Compound & Space group & Theory & Result \\
\hline
RhAsSe & P2$_1$3, No. 198 & SevenNet-l3i5+D3(BJ) (machine-learned potential) & highest zone-centre vibration of the computed cell 249.3 cm⁻¹ \\
B$_4$Se$_4$ClF$_3$ & Amm2, No. 38 & HSE06+D3 & highest zone-centre vibration of the computed cell 1366 cm⁻¹; energy of mixing from BSeF and BSeCl in the Amm2 structure 1.326 meV/atom \\
antiperovskite La$_3$InN & Pm$\bar{3}$m, No. 221 & PET-OMat-S (machine-learned potential) & highest zone-centre vibration of the computed cell 304.3 cm⁻¹ \\
KTlLi$_3$I$_5$ & Cm, No. 8 & DFT-r2SCAN & highest zone-centre vibration of the computed cell 312.4 cm⁻¹; energy of mixing from K2Li3I5 and Tl2Li3I5 in the C2/m structure 0.167 meV/atom \\